PBEsol ΔSCF on r2SCAN+rVV10 geometries predicts that a surface Ir atom (bonded to 9 Ir, and to Si of the adsorbate; 0.1 Å above the adsorbate-free surface's top heavy atom) beside reacted SiMeCl3 (split into CH3Cl2Si (on Ir) and Cl (on Ir)) on clean Ir(111) (coverage 0.98 × 10¹⁴ cm⁻²) (remark: its lab check passed, but had no case like this; other products may be lower) has an EB(Ir 4f7/2) (EF = 0, calibrated to one experimental line) of 60.51 eV and a ΔEB(Ir 4f7/2) relative to the substrate line of -0.30 eV.